According to rev-vdW-DF2, an ordered monolayer of the amine C10H6F17N (R-NH2 → RNH2*, R = 1H,1H,2H,2H-perfluorodecyl) on bare (111)-oriented aluminum surface (molecules packed at 2.9 per nm², 1 to a cell) (remark: this kind of calculation missed its lab check; such changes were mostly too negative; a thicker slab binds a little more weakly) has a work function shift ΔΦ on coating of -1.21 eV.

According to BEEF-vdW on rev-vdW-DF2 geometries, an ordered monolayer of the amine C18H39N (R-NH2 → RNH2*, R = octadecyl) on bare (110)-oriented RuO2 surface (molecules packed at 5.1 per nm², 2 to a cell) (remark: this kind of calculation missed its lab check; r2SCAN+rVV10's magnetism here may be an artefact; such changes were mostly too negative; without spin, though the layer may be magnetic) has a work function shift ΔΦ on coating of -2.24 eV.

According to rev-vdW-DF2, an ordered monolayer of the phosphonic acid C4H11O3P (R-PO(OH)2 → RPO3H* + H*, R = butyl, H* on a surface anion) on bare (10-10)-oriented AlN surface (molecules packed at 2.59 per nm², 2 to a cell) (remark: this kind of calculation missed its lab check; such changes were mostly too negative; protons moved, so the layer isn't quite the equation's product) has a coating-induced vacuum level shift without band bending of 0.93 eV.

At the optB88-vdW on rev-vdW-DF2 geometries level, an ordered monolayer of the alcohol C18H38O (R-OH → RO* + H*, R = octadecyl, H* on a surface anion) on adsorbate-free monoclinic ZrO2(001) surface (molecules packed at 3.73 per nm², 1 to a cell) (remark: this kind of calculation missed its lab check; such changes were mostly too negative; the surface may rebuild to a lower form) shows a coating-induced vacuum level shift without band bending of -1.34 eV.

According to r2SCAN+rVV10 on rev-vdW-DF2 geometries, an ordered monolayer of the carboxylic acid C5H10O2 (R-COOH → RCOO* + ½ H2, R = butyl) on bare (110)-oriented tantalum surface (molecules packed at 5.21 per nm², 2 to a cell) (remark: this kind of calculation missed its lab check; such changes were mostly too negative; a carboxylate has bent over, and binds through its carbon too) has a work function shift ΔΦ on coating of -1.46 eV.

According to r2SCAN+rVV10 on rev-vdW-DF2 geometries, an ordered monolayer of the carboxylic acid C12H24O2 (R-COOH → RCOO* + H*, R = undecyl, H* on a surface anion) on rutile SnO2, clean (110) surface (molecules packed at 3.11 per nm², 2 to a cell) (remark: this kind of calculation missed its lab check; sensitive to the slab's thickness; such changes were mostly too negative) has a coating-induced vacuum level shift without band bending of -1.80 eV.

At the r2SCAN+rVV10 on rev-vdW-DF2 geometries level, an ordered monolayer of the thiol C18H38S (R-SH → RS* + ½ H2, R = octadecyl) on bare (110)-oriented RuAl surface (molecules packed at 5.32 per nm², 2 to a cell) (remark: this kind of calculation missed its lab check; r2SCAN+rVV10's magnetism here may be an artefact; such changes were mostly too negative) shows a work function shift ΔΦ on coating of -1.47 eV.

At the rev-vdW-DF2 level, an ordered monolayer of the thiol C12H23F3S (R-SH → RS* + H*, R = 12,12,12-trifluorododecyl, H* on a surface anion) on α-Al2O3 (surface orientation (0001), no adsorbates) (molecules packed at 3.83 per nm², 3 to a cell) (remark: this kind of calculation missed its lab check; such changes were mostly too negative; protons moved, so the layer isn't quite the equation's product; includes a rearrangement of the surface; a surface atom has sunk, which raises the work function, and another form may be as low) shows a coating-induced vacuum level shift without band bending of 1.89 eV.

According to rev-vdW-DF2, an ordered monolayer of the amine C10H6F17N (R-NH2 → RNH2*, R = 1H,1H,2H,2H-perfluorodecyl) on bare GaN(10-10) (3.04 molecules per nm², 1 per cell) (remark: this kind of calculation missed its lab check; such changes were mostly too negative; protons moved, so the layer isn't quite the equation's product) has a coating-induced vacuum level shift without band bending of 0.13 eV.

At the optB88-vdW on rev-vdW-DF2 geometries level, an ordered monolayer of the carboxylic acid C19H38O2 (R-COOH → RCOO* + H*, R = octadecyl, H* on a surface anion) on bare rutile TiO2(110) (3.49 molecules per nm², 2 per cell) (remark: this kind of calculation missed its lab check; sensitive to the slab's thickness; such changes were mostly too negative) shows a coating-induced vacuum level shift without band bending of -1.30 eV.

At the r2SCAN+rVV10 on rev-vdW-DF2 geometries level, an ordered monolayer of the carboxylic acid C7H6O2 (R-COOH → RCOO* + ½ H2, R = phenyl) on bare (111)-oriented rhodium surface (molecules packed at 4.6 per nm², 2 to a cell) (remark: this kind of calculation missed its lab check; such changes were mostly too negative) shows a work function shift ΔΦ on coating of -1.82 eV.

At the r2SCAN+rVV10 on rev-vdW-DF2 geometries level, an ordered monolayer of the alcohol C18H38O (R-OH → RO* + ½ H2, R = octadecyl) on bare (111)-oriented iridium surface (molecules packed at 5.24 per nm², 1 to a cell) (remark: this kind of calculation missed its lab check; such changes were mostly too negative) shows a work function shift ΔΦ on coating of -1.14 eV.